Within LDA, Nb2W2Mo in C2/m ((001) in-plane biaxial strain of -3%) is found to have a mean density of states in a window of roughly ±0.2 eV centred on E_F of 0.493 states/eV per atom, an energy difference ΔE with respect to the unstrained lattice of 32.53 meV per atom and a mean in-plane stress σ_∥ (positive = tensile) of -11.04 GPa.
Within LDA, WMoGe2Si2 in Cmmm (+2.25% [100]/[010] shear strain) is found to have a mean density of states in a window of roughly ±0.2 eV centred on E_F of 0.182 states/eV per atom.
CeB3C3 in R3m was studied in PBE (remark: doubtful), where its mean density of states in a window of roughly ±0.2 eV centred on E_F equals 0.523 states/eV per atom, its electron spin polarization in an energy window around E_F equals 38.41 % and its maximum spin magnetic moment on a single atom equals 0.241 μB.
Within PBE, Fe2RhNi in P4/mmm (uniaxial [001] strain of +0.75%) is found to have a mean density of states in a window of roughly ±0.2 eV centred on E_F of 1.058 states/eV per atom, an electron spin polarization in an energy window around E_F of -74.53 %, a maximum spin magnetic moment on a single atom of 3.170 μB, an energy difference ΔE with respect to the unstrained lattice of 0.420 meV per atom and a uniaxial normal stress (compression negative) of 1.301 GPa.
Cu2SnP2Cl2 in Fmm2 (-1.2% uniaxial strain along [001]) was studied in PBE+D3(BJ), where its mean density of states in a window of roughly ±0.2 eV centred on E_F equals 0.333 states/eV per atom, its energy difference ΔE with respect to the unstrained lattice equals 0.284 meV per atom and its uniaxial normal stress (compression negative) equals -0.185 GPa.
Within LDA, HgSnSe2 in R-3m is found to have a mean density of states in a window of roughly ±0.2 eV centred on E_F of 0.395 states/eV per atom and a mean magnitude of the group velocity on the Fermi surface of 6.408 10⁵ m/s.
BaZn2Ga2 in P4/nmm was studied in rSCAN, where its mean density of states in a window of roughly ±0.2 eV centred on E_F equals 0.436 states/eV per atom.
Within r2SCAN, NiPd in Pm-3m is found to have a mean density of states in a window of roughly ±0.2 eV centred on E_F of 0.951 states/eV per atom, a mean magnitude of the group velocity on the Fermi surface of 3.997 10⁵ m/s, an electron spin polarization in an energy window around E_F of -74.20 % and a maximum spin magnetic moment on a single atom of 0.920 μB.
TaNbCN in R3m (+2.25% [1-100]/[0001] shear strain) was studied in PBE, where its mean density of states in a window of roughly ±0.2 eV centred on E_F equals 0.293 states/eV per atom, its mean magnitude of the group velocity on the Fermi surface equals 7.626 10⁵ m/s, its energy difference ΔE with respect to the unstrained lattice equals 3.067 meV per atom and its τ equals 3.945 GPa.
MnFe3Pd2Pt2 in P4mm was studied in r2SCAN, where its mean density of states in a window of roughly ±0.2 eV centred on E_F equals 0.592 states/eV per atom, its electron spin polarization in an energy window around E_F equals -59.01 % and its maximum spin magnetic moment on a single atom equals 4.130 μB.
AgPdNi2Si4 in Pm was studied in BLYP, where its mean density of states in a window of roughly ±0.2 eV centred on E_F equals 0.376 states/eV per atom.
In the lab, FeTe (P4/nmm) shows an ordered moment of 2 μB (for Fe). hexagonal FeTe in P63/mmc was studied in PBEsol, where its mean density of states in a window of roughly ±0.2 eV centred on E_F equals 0.832 states/eV per atom, its mean magnitude of the group velocity on the Fermi surface equals 3.565 10⁵ m/s, its electron spin polarization in an energy window around E_F equals -8.73 % and its maximum spin magnetic moment on a single atom equals 1.504 μB.
Experiment gives MnPd (CuAuI type, P4/mmm) an ordered moment of 4.4 μB (for Mn, 298 K, neutron diffraction). Within PBEsol, MnPd in R-3m (remark: not the ground state) is found to have a mean density of states in a window of roughly ±0.2 eV centred on E_F of 0.740 states/eV per atom, a mean magnitude of the group velocity on the Fermi surface of 4.620 10⁵ m/s, an electron spin polarization in an energy window around E_F of -45.99 % and a maximum spin magnetic moment on a single atom of 3.659 μB.
Within r2SCAN, tin carbide (SnC) in R-3m is found to have a mean density of states in a window of roughly ±0.2 eV centred on E_F of 0.114 states/eV per atom.
Within PBEsol, B2 YZn in Pm-3m (remark: doubtful) is found to have a mean density of states in a window of roughly ±0.2 eV centred on E_F of 1.145 states/eV per atom and a mean magnitude of the group velocity on the Fermi surface of 2.934 10⁵ m/s.
CuBiSe2 in Pmmn ((010) in-plane biaxial strain of +2.4%) was studied in vdW-DF-cx, where its mean density of states in a window of roughly ±0.2 eV centred on E_F equals 0.270 states/eV per atom.